Computed values

When monoclinic Ga1 Ni1 in No. 12 is calculated with DFT (r2SCAN), the resistivity–mean free path product along the worst axis is 22.7 ×10⁻¹⁶ Ω m².
When orthorhombic In2 S3 in No. 70 is calculated with DFT (r2SCAN), the B/G is 1.68, the longitudinal wave velocity is 4.43 km/s, the S-wave velocity V_S is 2.55 km/s, the average sound velocity is 2.84 km/s, the θ_Debye is 297 K and the minimum lattice contribution to the thermal conductivity is 0.65 W/mK.
When monoclinic Cu1 H4 Mg1 Na1 in No. 11 is calculated with DFT (r2SCAN), the number of 3d electrons per copper atom in filled states is 9.8, the barycentre of the filled part of the Cu 3d band referenced to the valence band edge E_v is -2.48 eV, the number of 1s electrons per hydrogen atom in filled states is 1.5 and the barycentre of the filled part of the H 1s band referenced to the valence band edge E_v is -3.65 eV.
We ran r²SCAN+rVV10 on orthorhombic Au2 Rb2 Se4 Zr1 in No. 21 and found that its mean Bader atomic volume of rubidium is 28.0 Å3, its mean Bader atomic volume of gold is 26.6 Å3, its mean Bader atomic volume of zirconium is 14.4 Å3 and its mean Bader atomic volume of selenium is 33.3 Å3.
When orthorhombic B1 La3 N2 O3 in No. 62 is calculated with hybrid DFT (HSE06), the calculated E_g^dir is 2.15 eV and the bandgap calculated with spin–orbit coupling (SOC) is 2.15 eV.
When monoclinic Ba3 La2 N6 U1 in No. 12 is calculated with DFT (r2SCAN), the number of 5p electrons per barium atom in filled states is 5.9, the barycentre of the filled part of the Ba 5p band referenced to the valence band edge E_v is -12.87 eV, the number of 5d electrons per lanthanum atom in filled states is 1.5, the barycentre of the filled part of the La 5d band referenced to the valence band edge E_v is -1.86 eV, the number of 4f electrons per lanthanum atom in filled states is 0.2 and the barycentre of the filled part of the La 4f band referenced to the valence band edge E_v is -1.24 eV.
When orthorhombic Co3 Ir1 Pt4 in No. 51 is calculated with DFT (r2SCAN), the magnetic moment is 1.0 μ_B/atom.
When orthorhombic Ba1 La1 Pt10 in No. 47 is calculated with DFT (r2SCAN), the CIELAB lightness L* is 84, the CIELAB a* (+ red, − green) is -2, the b* is 3 and the C* (CIELAB color) is 3.